Simulation summary

CuMnNbS4 (Imma, no. 74) | r2SCAN | magnitude of the Mn quadrupole coupling constant: 16.2 MHz | frequency of the uppermost Mn NQR line: 4.69 MHz | Nb-site Vzz: -3.57 ×10²¹ V/m² | EFG asymmetry parameter η at the Nb site: 0.90 | magnitude of the Nb quadrupole coupling constant: 27.6 MHz | frequency of the uppermost Nb NQR line: 4.29 MHz